| Crystal | Space group | Theory | Magnetic moment per atom [Bohr magnetons per atom] |
|---|---|---|---|
| orthorhombic InLa2Ge | Amm2 | r2SCAN meta-GGA | 0.3 |
| MnSiO3 | I41/a | r2SCAN+U | 0.0 |
| trigonal PuRhCdO6 | P-31c | r2SCAN+U | 0.0 |
| orthorhombic Rh5RuFe2 | Pbam | r2SCAN meta-GGA | 0.0 |
| tetragonal Ga5Co4Fe | P4/mmm | r2SCAN meta-GGA | 0.0 |
| tetragonal ZnPt2V | P4/mmm | r2SCAN meta-GGA | 0.0 |
| orthorhombic Au2Pd3Mn3 | Cmmm | r2SCAN meta-GGA | 0.6 |
| hexagonal Fe2K3H9 | P63/mmc | r2SCAN meta-GGA | 0.0 |
| tetragonal CuPdMn2N | P4/mmm | r2SCAN meta-GGA | 0.0 |
| monoclinic Np2ULi2S6 | C2/m | r2SCAN meta-GGA | 0.9 |
| monoclinic Pd13Fe | C2/m | r2SCAN meta-GGA | 0.6 |
| orthorhombic Ru2Sc7Te2 | Imm2 | r2SCAN meta-GGA | 0.0 |
| Sr2ScHfO6 | C2/m | r2SCAN meta-GGA | 0.1 |
| Co2Ni5Rh5 | C2/m | r2SCAN meta-GGA | 1.1 |
| cubic GaCo6Y12 | Im-3 | r2SCAN meta-GGA | 0.1 |
| tetragonal RaLaCuO5B | P4bm | r2SCAN meta-GGA | 0.0 |